Formula, Space group, System, Theory, Remark, Result
ZrPdSn(10-10) surface, P6₃/mmc, 12.1 Å film, PBEsol, -, density of states within about 0.2 eV of the Fermi energy 0.737 states/eV per atom
Au₃In₃Sb(0001) surface, R-3, 11.2 Å film, HSEsol, doubtful, density of states within about 0.2 eV of the Fermi energy 0.329 states/eV per atom
SrHg3, P63/mmc, "(0001) surface, 10.2 Å film", v2-sregTM, doubtful, density of states within about 0.2 eV of the Fermi energy 0.588 states/eV per atom
Ni₂AgCuIn₂, P3m1, -, HSE06, -, density of states within about 0.2 eV of the Fermi energy 0.322 states/eV per atom
Hf₂CSi(11-20) surface, P6₃/mmc, 8.1 Å film, HISS, doubtful, density of states within about 0.2 eV of the Fermi energy 0.404 states/eV per atom
TaCo4Al3, I4/mmm, "(100) surface, 4.1 Å film", r2SCAN, -, density of states within about 0.2 eV of the Fermi energy 0.520 states/eV per atom; spin polarization around the Fermi energy -36.33 %; maximum local spin moment 1.164 Bohr magnetons
Pd₂Au(001) surface, C2/c, 11.6 Å film, PBEsol, -, density of states within about 0.2 eV of the Fermi energy 1.738 states/eV per atom
PdNb₂S₂Se₄, C2/m, "two-dimensional (2D) nanosheet, 2 layers", optB88-vdW, -, density of states within about 0.2 eV of the Fermi energy 0.184 states/eV per atom
TiRuRhZn(110) surface, F-43m, 10.6 Å film, PBEsol, -, density of states within about 0.2 eV of the Fermi energy 0.568 states/eV per atom
La₂Cu₆P₃(10-10) surface, P-62m, 18.5 Å film, PBEsol, -, density of states within about 0.2 eV of the Fermi energy 0.389 states/eV per atom
WRu₃Al₂, -, "slab model of the (110) surface, about 8 Å thick ({110} on the underlying cubic axes), with Ni for the outermost Al", r2SCAN, -, density of states within about 0.2 eV of the Fermi energy 0.878 states/eV per atom
NbMn2S6, C2/m, -, rVV10, -, density of states within about 0.2 eV of the Fermi energy 0.416 states/eV per atom; spin polarization around the Fermi energy -75.74 %; VRH shear modulus G 26.23 GPa; Young's modulus E in the Hill approximation 65.26 GPa; maximum local spin moment 2.562 Bohr magnetons; Poisson's ratio (Voigt–Reuss–Hill average) 0.244
Zr₂Ru₃PdSi₃(010) surface, Amm2, 10.9 Å film, PBEsol, -, density of states within about 0.2 eV of the Fermi energy 0.619 states/eV per atom
TaCuGe(001) surface, Pnma, 14.7 Å film, HLE17, -, density of states within about 0.2 eV of the Fermi energy 0.403 states/eV per atom
Ru₂PtAg, R3m, -, r2SCAN, -, density of states within about 0.2 eV of the Fermi energy 0.818 states/eV per atom; mean magnitude of the group velocity on the Fermi surface 5.071 10⁵ m/s
CoNiGe₂(010) surface, Pmn2₁, 10.6 Å film, AM05, -, density of states within about 0.2 eV of the Fermi energy 0.789 states/eV per atom
MgLaIrSi₂(100) surface, I-4m2, 8.2 Å film, optB86b-vdW, -, density of states within about 0.2 eV of the Fermi energy 0.657 states/eV per atom
FeCo₅Ga₄, P4/mmm, -, r2SCAN, doubtful, density of states within about 0.2 eV of the Fermi energy 0.344 states/eV per atom; spin polarization around the Fermi energy 18.33 %; VRH shear modulus G 91.32 GPa; Young's modulus E in the Hill approximation 235.9 GPa; elastic stiffness c11 255.5 GPa; elastic stiffness c12 154.2 GPa
BaNiGa3, I4mm, "(100) surface, 11.0 Å film", PBEsol, -, density of states within about 0.2 eV of the Fermi energy 0.683 states/eV per atom
Sc₂CoGa, -, "slab model of the (110) surface, about 9 Å thick, with Cu for the outermost Ga", r2SCAN, -, density of states within about 0.2 eV of the Fermi energy 0.863 states/eV per atom
MgPdAuZn(110) surface, F-43m, 11.1 Å film, rMS-RPBEl, doubtful, density of states within about 0.2 eV of the Fermi energy 0.360 states/eV per atom
Hf₂Fe₃Sn(10-10) surface, P6₃/mmc, 13.1 Å film, MS-B86bl, -, density of states within about 0.2 eV of the Fermi energy 0.587 states/eV per atom; spin polarization around the Fermi energy -17.64 %; maximum local spin moment 2.586 Bohr magnetons
Hf₄MoGe₃(101) surface, I4/mcm, 7.0 Å film, PBEsol, -, density of states within about 0.2 eV of the Fermi energy 0.768 states/eV per atom
Mn₂Fe₅Co, I4mm, -, r2SCAN, -, density of states within about 0.2 eV of the Fermi energy 0.831 states/eV per atom; spin polarization around the Fermi energy -69.04 %; maximum local spin moment 3.431 Bohr magnetons